First-principles data

rev-vdW-DF2 gives a Cs dopant on a Ba site in Sn₂BaGe₂ [I4/mmm] (1 out of 5) a density of states N(E) averaged over approximately E_F ± 0.4 eV of 0.383 states/eV per atom. HISS predicts that SrLaCu2As2 [P-3m1] has a density of states N(E) averaged over approximately E_F ± 0.4 eV of 0.271 states/eV per atom. LDA predicts that Th3P4-type La₃S₄ (remark: doubtful: the average over energy may be far from the value at the Fermi level itself, and can even change the other way) has a density of states N(E) averaged over approximately E_F ± 0.4 eV of 0.693 states/eV per atom. HSE06 gives a neutral Hf vacancy defect in NbTaHf₂C₄ [R3̄m] (32-atom supercell) a density of states N(E) averaged over approximately E_F ± 0.4 eV of 0.180 states/eV per atom. r2SCAN gives a neutral native Sn interstitial in Sn₂CuAu [P1] (24-atom supercell) a density of states N(E) averaged over approximately E_F ± 0.4 eV of 0.353 states/eV per atom. HISS gives AgCd₃Ca₄ [Im3̄m] a density of states N(E) averaged over approximately E_F ± 0.4 eV of 0.592 states/eV per atom and a ΔH_mix relative to CaAg (Pm3̄m) and CaCd (Pm3̄m) of 14.91 meV per atom. PBEsol gives WNi2 [P6/mmm] a density of states N(E) averaged over approximately E_F ± 0.4 eV of 1.027 states/eV per atom. r2SCAN+D3(BJ) gives a neutral Hf vacancy defect (site 2 of 4) in TaHf₄Se₅Te₅ [P3m1] (45-atom supercell) (remark: doubtful: the cell's symmetry or starting geometry may have kept it from a lower structure) a density of states N(E) averaged over approximately E_F ± 0.4 eV of 0.266 states/eV per atom. BEEF-vdW gives MgSc6Cu5 [Cmmm] a density of states N(E) averaged over approximately E_F ± 0.4 eV of 0.937 states/eV per atom. r2SCAN predicts that Nb substituting for Ti (site 3 of 4) in Ti4ZnGa11 [P4mm] (25% Nb) has a density of states N(E) averaged over approximately E_F ± 0.4 eV of 0.273 states/eV per atom. TM predicts that a Hf dopant on a Ta site (next to 8 W) in IrW₃Ta₄ [Pmmm] (Hf doping level: 6.25%) has a density of states N(E) averaged over approximately E_F ± 0.4 eV of 0.549 states/eV per atom. LDA predicts that CuPdAgTa [P4/nmm] has a density of states N(E) averaged over approximately E_F ± 0.4 eV of 0.518 states/eV per atom. MS0 gives Rh substituting for Ir in SrIr2O6 [P-31m] (1 in 6) a density of states N(E) averaged over approximately E_F ± 0.4 eV of 0.524 states/eV per atom, a spin polarization around the Fermi energy of -12.97 %, a net μ_spin per cell of 4.637 Bohr magnetons and a largest local magnetic moment (spin contribution) of 0.783 Bohr magnetons. PBEsol gives ZnNi₄ [R3̄m] a density of states N(E) averaged over approximately E_F ± 0.4 eV of 1.285 states/eV per atom, a spin polarization around the Fermi energy of -44.80 % and a largest local magnetic moment (spin contribution) of 0.600 Bohr magnetons. r2SCAN+rVV10 predicts that a neutral Ti antisite on the Hf site (next to 6 C) in Ti₂Hf₃C₂N₃ [R3̄m] (40-atom supercell) has a density of states N(E) averaged over approximately E_F ± 0.4 eV of 0.289 states/eV per atom. r2SCAN+SOC predicts that a Zn dopant on a Pt site in Al₄Pt₃Rh [R3] (1 out of 12) has a density of states N(E) averaged over approximately E_F ± 0.4 eV of 0.332 states/eV per atom. r2SCAN+SOC predicts that InAu₃Sc₂ [P3̄m1] has a density of states N(E) averaged over approximately E_F ± 0.4 eV of 0.477 states/eV per atom. r2SCAN+D3(BJ) predicts that Ta4Se5S3 [Cm] has a density of states N(E) averaged over approximately E_F ± 0.4 eV of 0.447 states/eV per atom, a Hill-averaged shear modulus G_H of 24.62 GPa, a modulus of elasticity (Hill average) of 62.07 GPa, a ΔH_mix relative to TaSe₂ (R3̄m) and TaS₂ (R3̄m) of 0.371 meV per atom and a Hill-averaged Poisson ratio of 0.261. MN15-L gives a neutral B vacancy defect in NbSc₂B₆ [P6/mmm] (27-atom supercell) a density of states N(E) averaged over approximately E_F ± 0.4 eV of 0.254 states/eV per atom. r2SCAN-L predicts that a P dopant on a N site (site 2 of 3) in Zr₄Hf₃N₇ [R3] (1 out of 14) has a density of states N(E) averaged over approximately E_F ± 0.4 eV of 0.347 states/eV per atom. HSE06 predicts that Fe substituting for Sn (next to 6 Te) in ZrSnS2Te2 [P3m1] (1 in 8) has a density of states N(E) averaged over approximately E_F ± 0.4 eV of 0.236 states/eV per atom, a spin polarization around the Fermi energy of 6.39 %, a net μ_spin per cell of 2.596 Bohr magnetons and a largest local magnetic moment (spin contribution) of 3.134 Bohr magnetons. MVS predicts that a neutral Ga vacancy defect in Ga₄Rh₂Mg [P4₂/mnm] (28-atom supercell) has a density of states N(E) averaged over approximately E_F ± 0.4 eV of 0.376 states/eV per atom. HSE06 predicts that As substituting for Ge (9-fold site) in NiCo2Ge2 [Pmma] (1 in 12) has a density of states N(E) averaged over approximately E_F ± 0.4 eV of 0.373 states/eV per atom. LDA gives Nb₇Ta [I4/mmm] a density of states N(E) averaged over approximately E_F ± 0.4 eV of 1.425 states/eV per atom.